Simulation summary

Nb2N (P-31m), C trapped at a vacancy of N, the lowest of the inequivalent N sites, C next to 6 Nb; DFT (r2SCAN) (remark: not checked against measurements; the lowest interstitial has a host atom off its site, which may take a high barrier to reach; in the undisturbed crystal it would dissolve less, bind to vacancies more strongly and perhaps move faster); interstitial C–vacancy binding energy without zero-point correction (positive = attractive): 2.00 eV; interstitial C–vacancy binding energy including zero-point energy (positive = attractive): 2.00 eV
titanium aluminum nitride Ti$_{2}$AlN (No. 194), C at a vacancy trap on the Ti sublattice, C next to 3 Al and 3 Ti; PBEsol on rescaled r²SCAN geometries (remark: not checked against measurements; the lowest interstitial has a host atom off its site, which may take a high barrier to reach; in the undisturbed crystal it would dissolve less, bind to vacancies more strongly and perhaps move faster; a site further from the vacancy may bind it more); interstitial C–vacancy binding energy without zero-point correction (positive = attractive): -0.48 eV; E$_{b}$(C–vacancy) for interstitial C (positive = bound, incl. r²SCAN ZPE): -0.47 eV
zirconium boride ZrB$_{2}$ (No. 191), C at a vacancy trap on the Zr sublattice, C next to 3 B, host B displaced off the lattice sites; PBEsol on rescaled r²SCAN geometries (remark: not checked against measurements); interstitial C–vacancy binding energy without zero-point correction (positive = attractive): 1.77 eV; E$_{b}$(C–vacancy) for interstitial C (positive = bound, incl. r²SCAN ZPE): 1.82 eV